DFT results

We ran r2SCAN+rVV10 on one N2 molecule in a-SiO₂ (static, min.-energy site, 1 cell, d(center–nearest atom) = 3.06 Å in pristine glass, min. contact d(N···O) = 2.97 Å) (remark: a learned potential made the glass) and found that its largest harmonic wavenumber of the guest species with the host immobilized is 2490 cm-1, its 2nd highest harmonic vibrational wavenumber of the guest in the rigid glass is 130 cm-1, its ω_harm of the guest (3rd highest mode, fixed host) is 120 cm-1, its 4th highest guest harmonic frequency in the frozen-host approximation is 110 cm-1, its 5th highest guest harmonic frequency in the frozen-host approximation is 90 cm-1 and its 6th highest guest harmonic frequency in the frozen-host approximation is 50 cm-1.